TASK run on H-decorated V_N near the interface between Si3N4 and the polar GaN surfaces, at a depth of 6.0 Å in GaN, measured from interface 2 between its N face (000-1) and Si3N4 (remark: one site in one model; the passivant doesn't stay bonded at the defect; the same calculation in HSE06 missed its lab check) finished: ε(+2/0) − E_VBM, GaN = 1.76 eV
r²SCAN run on amorphous mixed oxide of indium, gallium and zinc in the atomic proportions 1:4:1, Ga atom (bonded to 5 O at 1.88 to 2.16 Å), pristine, quenched model 5 (remark: such values missed their lab check; a learned potential made the glass) finished: NQCC C_Q for Ga-71 = -16.3 MHz, EFG asymmetry parameter η = 0.82
rev-vdW-DF2//r²SCAN+rVV10 run on hydroxylated alpha-Al2O3 (0001) surface with 15.3 bridging OH groups per square nanometre, reaction O-H* + [Cu(iPr-amd)]2 → O-Cu2(iPr-amd)* + HiPr-amd (first ligand exchange; iPr-amd = N,N'-diisopropylacetamidinato), in-plane supercell area 1.37 nm² (remark: r2SCAN+rVV10 missed its lab check on barriers) finished: energy barrier measured from the adsorbed state = 1.56 eV, TS energy vs. separated reactants = 0.14 eV, reverse barrier from the adsorbed products = 0.36 eV, max(E_j − E_i) over all states i and later states j of the reaction path, including the desorbed state = 1.56 eV
PBEsol ΔSCF on HSE06 geometries run on non-crystalline Al2O3 layer over a non-crystalline InGa3Zn2O8 underlayer, Al atom (bonded to 4 O at 1.73 to 1.80 Å; 3.3 Å from the defect's centre; 2.2 Å into the amorphous Al2O3 from the interface) at an O vacancy (charge 0; 1.2 Å into the amorphous Al2O3 from the interface) in a stack (remark: atoms' shifts narrowly missed their lab check; one small model of the interface; includes a wider rearrangement of the stack; atoms move off their sites; the frozen core made Al's shifts 12% off in test molecules) finished: Al 2p chemical shift from the average binding energy in the bulk-like region of the amorphous Al2O3 in the absence of the defect = -0.26 eV, Al 2p binding energy shift due to initial-state effects, relative to the line averaged over the interior of the amorphous Al2O3 before the defect is introduced = -0.18 eV, total minus initial-state Al 2p BE shift, both measured from the mean line inside the amorphous Al2O3 with the defect absent = -0.08 eV
rev-vdW-DF2//r²SCAN+rVV10 run on mono-F-terminated Ge(111), one F per top-layer Ge, etch step (*Ge)GeF3 + HCl(g) → *GeH + GeClF3(g) (HCl breaking the last Ge-Ge back bond; once the site has reacted with 2 F2), 1.25 nm² slab cell (remark: r2SCAN+rVV10 missed its lab check on barriers; an adsorbed atom starts beneath the surface; other bonds change too) finished: energy barrier from the adsorbed state = 1.91 eV, E_TS relative to the separated reactants = 1.70 eV, reverse barrier from the adsorbed products = 1.48 eV, largest cumulative energy rise from any state to a later one on the reaction and desorption pathway = 1.91 eV
HSE run on a Ga vacancy near the interface of SiO2 on the polar faces of GaN, 0.6 Å into the GaN from interface 1, the Ga face, (0001), of GaN against SiO2, at a site bonded to 3 N + 1 O (remark: one site in one model; a metastable level; includes a wider rearrangement of the stack; the carrier is trapped on other atoms nearby; not converged with the cell's size; this method missed its lab check) finished: ε(+3/+2) − E_VBM, GaN = 1.44 eV, E_CBM(GaN) − ε(+3/+2) = 1.78 eV, +3/+2 trap level above the valence band edge of amorphous SiO2 = 2.47 eV, trap depth below the conduction band of amorphous SiO2, +3/+2 transition = 5.00 eV
optB88-vdW on rev-vdW-DF2 geometries run on H:Si(100)-(2×1) with one Si–H bond per dimer atom, ordered monolayer of the alkene C9H10 (Si-H* + R-CH=CH2 → Si-CH2CH2R*, R = benzyl), packing density 3.38 molecules/nm², 2 per supercell (remark: not checked against measurements) finished: reaction energy per molecule relative to the uncoated surface and gas-phase molecules (negative = favorable) = -1.97 eV
harmonic transition-state theory on rev-vdW-DF2 run on CH3CH2CHCH2(ads) → CH3CHCHCH2(ads) + H(ads) on the Ir(100) surface (remark: this method missed its lab check on barriers) finished: log10 k_f(200 °C) in s⁻¹ = 10.3, log10 k_f(300 °C) in s⁻¹ = 10.7, log10 k_f(400 °C) in s⁻¹ = 10.9, log₁₀(k_−1/s⁻¹), reverse step, per site with θ = 1 for each reacting adsorbate, T = 300 °C = 4.6, log10 of the probability of reaction per surface impingement from the gas at 300 °C = 0.0
r²SCAN run on amorphous ternary oxide containing indium and gallium in a mole ratio of 1 to 2, O atom (bonded to 1 In and 2 Ga; 3.02 Å from the defect) at an O vacancy (charge 0; the missing O was bonded to 1 In and 3 Ga; nearest metals Ga at 1.6 Å, Ga at 1.7 Å, Ga at 2.3 Å, In at 2.7 Å and Ga at 3.2 Å) (remark: such values missed their lab check; a learned potential made the glass) finished: ¹⁷O QCC (C_Q) = 4.51 MHz, EFG asymmetry parameter η = 0.51
rev-vdW-DF2 run on inward N diffusion at the FM Co(0001) surface, 10.5 at./nm² of adsorbed N (5 per simulation cell), surface-to-subsurface migration of the weakest-bound atom between its most stable sites, final depth up to 2.15 Å, others as surface spectators (remark: not checked against measurements; a lower route may have been missed) finished: energy barrier for the entire pathway, neglecting zero-point vibrational energy = 0.85 eV, ΔZPE‡ = 0 eV, ν_0(300 °C) = 6.6e+12 s⁻¹
r²SCAN+rVV10 run on antipolar orthorhombic (Pbca) Hf0.5Zr0.5O2 with Tb on 6.25% of the cation sites and compensating vacancies on 1.56% of the O sites, stress-free, one quasi-random Hf15Zr15Tb2O63 cell finished: effective coordination number around Tb = 6.4, average bond distance of Tb to its bonded neighbors = 2.278 angstrom, effective coordination number around Hf = 6.8, average bond distance of Hf to its bonded neighbors = 2.133 angstrom, effective coordination number around Zr = 6.7, average bond distance of Zr to its bonded neighbors = 2.146 angstrom
DD-RSH-CAM run on β-silicon nitride, C_Si defect finished: maximum stable charge state, q_max = 1 e
r²SCAN on HSE06 geometries run on rutile GeO2 [P42/mnm], Cd on Ge's site, charge 0, spin 1, about D2h symmetry, nucleus: O with 3 Ge at 1.88 to 1.89 Å, 4.36 Å from the atom with the most spin, mean of 2 alike finished: oxygen-17 quadrupole coupling constant (QCC) = 7.98 MHz, integrated spin magnetization in the atom's Voronoi volume = 0.041 electrons
ωB97M-V/SMD//B3LYP-D4 run on solution-phase oxidation of the Ge-Ge linkage of Ge(OH)3-GeH3 (a molecular cluster representing germanium) by H2O2 together with F⁻ in water, 3 additional explicit water molecules, 1 M preassociated etchant, stepwise oxidation (remark: this method missed its lab check; probably too high, as this functional overestimates saddles with a long O-O bond) finished: electronic energy of the second transition state relative to the separated reactants (Ge-O forms, Ge-Ge breaks, O-O breaks and 2 H transfers) = 68.9 kJ/mol
rev-vdW-DF2//r²SCAN+rVV10 run on Si0.5Ge0.5(100)-(2×1), with one Cl on each dimer atom, etch step (*Si)2SiCl2 + HCl(g) → (*Si)SiCl3 + *SiH (HCl breaking the Si-Si back bond; once the site has reacted with 1 Cl2), at the Si that starts bonded to Cl at 2.04, Cl at 2.06, Si at 2.33 and Si at 2.33 Å, whose 2.33 Å bond breaks, 1.22 nm² cell (remark: not checked against measurements; includes the strain of a crowded layer; one random arrangement of the alloy) finished: adsorption energy of the pre-reaction complex (negative if exothermic) = -0.17 eV, reaction energy ΔE_r (product relative to isolated reactants) = -0.53 eV, reaction energy ΔE at the best site identified (product minus isolated reactants) = -0.86 eV
r²SCAN run on zinc-blende GaP [F-43m], vacancy of Ga, net spin 3 μB at charge 0 and 2 μB at charge -1 (remark: the spin is unsure) finished: total mass-weighted distortion ΔQ (0/-1) = 2.46 amu^½ Å, largest atomic displacement between the 0 and -1 charge states = 0.21 angstrom
r²SCAN run on orthorhombic nickel germanide [Pnma, No. 62], MnP-type phase, cell edges b < a < c, stretched along [100] with zero transverse and shear stresses finished: min. Ni-Ni distance at max. stress (neighbors defined at zero strain) = 2.61 angstrom, max. Ni-Ni interatomic distance at max. stress (zero-strain neighbor list) = 3.37 angstrom, shortest Ni–Ge bond length at peak stress among bonds present in the unstrained crystal = 2.42 angstrom, maximum Ni–Ge bond length at peak stress (bonds as defined in the unstrained crystal) = 2.53 angstrom
rev-vdW-DF2 run on single N atom adsorbed on Mo(110) with 1.7 preadsorbed C6H5CH2CH3 per nm², 1.75 nm² cell, PhEt: ethylbenzene (remark: this method missed its lab check on clean surfaces; the search may have missed a lower arrangement of the layer) finished: formation energy relative to NH3(g) and H2(g) = -1.04 eV
rev-vdW-DF2 run on CHOH(ads) → COH(ads) + H(ads) on C54-TiSi2(131) (Si/Ti termination, a < b < c) (remark: not checked against measurements) finished: reaction energy with each species adsorbed separately = 0.33 eV
PBEsol + defect scattering theory run on tetragonal lanthanum disilicide [I4_1/amd, No. 141], (O_i–Vac_Si) defect complex (remark: not checked against measurements) finished: Tr(Δρ_0)/(3c) (c → 0) = 29.2 μΩ cm per at.%
a mean-field microkinetic model on r²SCAN+rVV10//rev-vdW-DF2 (worse than guessing on published processes) run on MeCpRh(CHD)/N2H4 thermal ALD of Rh on Rh(211), doses: 10 Pa for 2 s then 100 Pa for 10 s, with 5 s purges, chd: 1,3-cyclohexadiene (remark: this model missed its lab check; every site acts as a step edge in the model; the precursor already loosens a ligand as it lands; the model has no sink for the precursor's carbon, so any that stays limits growth; the slab's lower magnetic state isn't used; no growth of Rh; that may be false, as this functional puts deposition too far uphill) finished: net Rh deposition per ALD cycle at 200 °C = 0.00 atoms/nm², net Rh deposition per ALD cycle at 300 °C = 0.13 atoms/nm²
r²SCAN run on amorphous mixed oxide of indium, gallium and zinc in the atomic proportions 1:1:4, 84 O atoms, pristine, quenched model 6 (remark: such values missed their lab check; a learned potential made the glass) finished: mean absolute ¹⁷O NQCC (C_Q) over all O nuclei = 3.01 MHz, site-averaged magnitude of the ¹⁷O NMR quadrupolar coupling C_Q (25 sites with 3 metal atoms in the first coordination shell) = 4.43 MHz, site-averaged magnitude of the ¹⁷O NMR quadrupolar coupling C_Q (59 sites with 4 metal atoms in the first coordination shell) = 2.41 MHz
PBEsol ΔSCF on r²SCAN+rVV10 geometries run on bare GaAs(110), F atom (in F5W; bonded to W; F-W 1.87 Å) of the adsorbed product of the step WF6 → WF5* + F*, coverage 0.74 per nm² (remark: not checked against measurements; the product may have lower forms; less sure, as electrons probably drifted into a level that the hole pulls down) finished: F 1s XPS chemical shift referenced to the F atom bonded to W in the free WF6 molecule = -3.97 eV
HSE06 ΔSCF run on SiO2 on Si0.75Ge0.25(001) strained to Si, Si atom (bonded to 4 Si at 2.37 to 2.61 Å; 2.1 Å from the defect's centre; 6.6 Å into the Si0.75Ge0.25 from the interface) at a Ge vacancy (charge -2; 7.7 Å into the Si0.75Ge0.25 from the interface) in a stack (remark: atoms' shifts narrowly missed their lab check; one small model of the interface; the alloy is an ordered stand-in; the frozen core made Si's shifts 12% too large in test molecules) finished: Si 2p core-level shift (CLS) from the mean binding energy inside the Si0.75Ge0.25 in the absence of the defect = -0.94 eV
r²SCAN ΔSCF on r²SCAN+rVV10 geometries run on clean TiN(100), C atom (in C6H14N; bonded to 3 H and C; one of 4 alike) of the adsorbed product of the step SiH3* → SiH2* + H* (earlier: SiH3(NiPr2) dissociates at its bond to NiPr2), surface concentration Γ = 0.86 nm⁻² (remark: its lab check passed, but had no case like this; the product may have lower forms; the hole is probably overscreened in this small cell) finished: BE(C 1s) relative to the Fermi edge with single-line experimental calibration = 285.50 eV
r²SCAN with HSE06 band edges run on ordered inverse spinel zinc orthostannate [P4_122, No. 91], Ag_i defect (remark: a lower state may be missing; a charge may not be stable; the carriers may be the host's own; the guest may have taken a host atom's site) finished: maximum stable charge state, q_max = 4 e
ωB97X-D3(BJ) run on reactant complex of the gas-phase oxidative addition Cu(acac) + HI → CuH(acac)I, singlet; acac: acetylacetonate finished: iodine–hydrogen distance for the bond that the reaction cleaves = 1.61 angstrom, I–H Mayer BO (bond cleaved in the reaction) = 0.95, Cu-I bond distance (bond that forms during the reaction) = 2.46 angstrom, Mayer bond order of the new Cu–I bond made by the reaction = 0.62, Cu-H bond distance (bond that forms during the reaction) = 3.14 angstrom, Mayer bond order of the new Cu–H bond made by the reaction = 0.00
HSE06 on r²SCAN geometries run on amorphous mixed oxide of indium, gallium and zinc in the atomic proportions 4:1:1, O atom (bonded to 2 In and 1 Zn; 2.39 Å from the defect) at an O vacancy holding one H (charge -1; as H on metal; the missing O was bonded to 4 In; nearest metals In at 1.8 Å, In at 2.1 Å, In at 2.5 Å, In at 2.5 Å and Ga at 3.4 Å) (remark: such values missed their lab check; a learned potential made the glass; it may ionize in a larger cell; metals trap two of the electrons, and in HSE06 such forms are almost never as stable as charge +1) finished: ¹⁷O QCC (C_Q) = 5.82 MHz
PBE0-D3(BJ)//ωB97X-D3(BJ) run on Rh(CH2CHCH2)3 + TiCl4 → Rh(CH2CHCH2)2Cl + Ti(CH2CHCH2)Cl3 (gas-phase ligand exchange) (remark: not checked against measurements) finished: 298 K reaction enthalpy = 80.9 kJ mol⁻¹
LC-ωPBE-D3(BJ)/SMD//B3LYP-D4 run on aqueous cleavage of the Si-Cl bond of Si(SiH3)3-Cl (a cluster model of silicon after a halogen's etch) by HO2⁻ (keeping its O-O bond), 3 additional explicit H₂O, etchant at 1 mol L⁻¹, associative reaction path (remark: this method missed its lab check; no saddle was found, so a constrained structure stands in for it) finished: Gibbs free energy change at 25 °C from the separated reactants to transition state 1 (Si-O bond-forming step) = 19.3 kJ mol⁻¹
r²SCAN run on amorphous mixed oxide of indium, gallium and zinc in the atomic proportions 3:1:1, O atom (bonded to 3 In; to 4 In without the defect; 3.42 Å from the defect) at an O vacancy (charge +2; the missing O was bonded to 4 In; nearest metals In at 2.2 Å, In at 2.6 Å, In at 2.7 Å, In at 3.1 Å and In at 3.6 Å) (remark: such values missed their lab check; a learned potential made the glass) finished: ¹⁷O QCC (C_Q) = -3.84 MHz, EFG asymmetry parameter η = 0.62
r²SCAN+rVV10 run on hydroxylated β-Ga2O3(010), with 5.8 terminal OH and 5.8 bridging OH per nm², reaction O-H* + SiH3(NiPr2) → O-SiH3* + HNiPr2 (first ligand exchange), A_cell = 1.37 nm² (remark: not checked against measurements; other bonds change too) finished: E(separated products) − E(separated reactants) = -0.69 eV, ΔE (separated reactants → adsorbed products, before desorption) = -1.23 eV, desorption energy of the gaseous byproduct = 0.54 eV